First-principles data

InSiTe3, point defect Ga_In in a sheet, site fraction 1/6 by r²SCAN -> electron affinity 4.59 eV
In5Al2SiSb6 [No. 1], far configuration by PET-OMat-S (machine-learned potential) (remark: doubtful: the cells may differ in a second way, such as a distortion that only some of them made, so their differences needn't come from the stated change) -> pairwise interaction energy ΔE_int (positive = repulsive) 0.165 eV